First-principles data

Calculations on Al3Ge (Pmma, orthorhombic) with r2SCAN meta-GGA yield a volume of 17.9 Å³/atom.